First-principles data

Within rev-vdW-DF2//r²SCAN+rVV10, the reaction PH3(g) → PH2* + H* (dissociative adsorption) at the two atoms of one dimer (bare Si and bare Si) on clean Si(001)-(2×1) surface with a nearby Sb atom in the nearest equivalent top site without a bond to the reaction site (surface supercell of 2.36 nm²) (remark: not checked against measurements; the adsorbed state is at another site) is found to have an adsorption energy prior to reaction, negative for binding of -1.14 eV.
An O atom (in CO; bonded to C) of the adsorbed product of the step Ru(dmbd)(CO)3 → Ru(dmbd)(CO)2* + CO* (dmbd = 2,3-dimethylbutadiene) on bare (0001)-oriented ruthenium surface (surface coverage 0.99 nm⁻²) was studied in r²SCAN ΔSCF on r²SCAN+rVV10 geometries (remark: not checked against measurements; the product may have lower forms), where its EB(O 1s) + φ(adsorbate-free surface) − EB(O 1s of gaseous Ru(dmbd)(CO)3, site bonded to C) equals -3.84 eV, its initial-state part of the O 1s shift (relative to O bonded to C in gaseous Ru(dmbd)(CO)3, after adding the adsorbate-free surface's work function) equals -0.67 eV and its final-state (screening) part of the O 1s shift (relative to O bonded to C in gaseous Ru(dmbd)(CO)3, after adding the adsorbate-free surface's work function) equals -3.17 eV.